| compound | space group | case | method | remark | calculated E_gap [eV] | measured |
|---|---|---|---|---|---|---|
| NiIn2 | Fddd | (100) surface, 7.9 Å film | HSE12 | - | 0.0 | - |
| ZnPdNbTi | P4mm | (110) face, 7.9 Å thick layer | r2SCAN+D3(BJ) | - | 0.0 | - |
| Fe5Ta4Sc | P4/mmm | - | r²SCAN | - | 0.0 | - |
| Hf2IrAl3 | P63/mmc | (10-10) surface, 9.0 Å film | PBEsol | - | 0.0 | - |
| Fe2Ti4As3 | Amm2 | (010) face, 5.5 Å thick layer | r2SCAN+rVV10 | doubtful | 0.0 | - |
| WTa6 | C2/m | - | BEEF-vdW | - | 0.0 | - |
| ZnAu5Sr | - | (100)-oriented slab, t ≈ 11 Å, outermost Au atoms replaced with Pd | PBEsol | - | 0.0 | - |
| Pd7Pt2 | P-62m | (10-10) face, 6.6 Å thick layer | vdW-DF-cx | - | 0.0 | - |
| AgPd2Ca2 | Immm | (100) face, 6.7 Å thick layer | PBEsol | - | 0.0 | - |
| orthorhombic LaYO3 | Pnma | - | HSE06 | - | 6.3 | - |
| Ba6PdAg5 | Cmmm | - | HSE06 | - | 0.0 | - |
| Al2In2NAs3 | P-4m2 | - | GW (G0W0@HSE06) | - | 0.6 | - |
| ordered Sn0.5Ge0.5 | P6_3mc | (10-10) face, slab thickness 11.2 Å, H-passivated | HSE12s | - | 1.0 | - |
| CuAl2 | P2_1/m | - | BEEF-vdW | - | 0.0 | CuAl2 (CuAl2 type, I4/mcm): band gap = 0 eV (a metal, no gap) |
| quaternary Heusler CoFeCrGe | F-43m | (110) face, 8.0 Å thick layer | BEEF-vdW | doubtful | 0.0 | - |
| V5Si | Cmmm | (100) face, 6.1 Å thick layer | HSE06 | - | 0.0 | - |